DFT results

DFT-HSE06 predicts that CmSBr (space group Pmmn) has a calculated minimum vertical gap between the valence and conduction bands of 3.60 eV.

DFT-HSE06 predicts that BaZr<sub>2</sub>F<sub>10</sub> (space group C2/c) has a calculated minimum vertical gap between the valence and conduction bands of 8.30 eV.

DFT-HSE06 gives barium titanium borate (space group P6<sub>3</sub>/m) a calculated minimum vertical gap between the valence and conduction bands of 4.18 eV.

r2SCAN+rVV10 predicts that HfTaMoSe<sub>6</sub> (space group C2) has a calculated minimum vertical gap between the valence and conduction bands of 0.28 eV.

DFT-HSE06 gives SrMn<sub>3</sub>HfN<sub>5</sub> (space group Cmcm) a calculated minimum vertical gap between the valence and conduction bands of 0.45 eV and a ρ of 6.45 g/cm3.

HSE06+D3 gives Tl<sub>6</sub>SeS<sub>2</sub> (space group P31m) a calculated minimum vertical gap between the valence and conduction bands of 1.52 eV, a calculated E<sub>g</sub> (with SOC) of 1.13 eV, a ρ of 8.97 g/cm3 and an energy above the convex hull of competing phases of -3 meV per atom.

DFT-HSE06 gives AlWO<sub>4</sub> (space group P-1) a calculated minimum vertical gap between the valence and conduction bands of 1.94 eV and a calculated E<sub>g</sub> (with SOC) of 1.73 eV.

DFT-HSE06 gives Hg<sub>3</sub>As<sub>4</sub>O<sub>12</sub>Cl<sub>2</sub> (space group R-3) a calculated minimum vertical gap between the valence and conduction bands of 2.31 eV.